DFT results

mBEEF run on RuCo2Al3 (P4/mmm, No. 123), substitutional platinum on the ruthenium site (PtRu), on 1 of 4 sublattice sites finished: DOS within ~0.4 eV of EF = 0.345 states/eV per atom
HSE06 run on MoBiO4(010) slab (Pnc2, No. 30), film thickness 5.4 Å finished: net spin moment = 0.17 μB/atom
r2SCAN run on Cd4HgS4Se (R3m, No. 160) finished: mh* (harmonic average over directions) = 0.286 m_0
PBEsol run on orthorhombic AgAlO2, substitutional iron on the aluminum site (FeAl), on 1 of 8 sublattice sites finished: cell spin magnetic moment = 5 μ_B, largest on-site spin moment = 3.651 μ_B